## B diffusion along the Σ3 (111)[1-10] symmetric tilt grain boundary in bcc Mo
RPBE results
remark: the same calculation in r2SCAN missed its lab check
energy change on segregation from the lowest-energy site in bulk Mo (negative if energetically favourable): -2.52 eV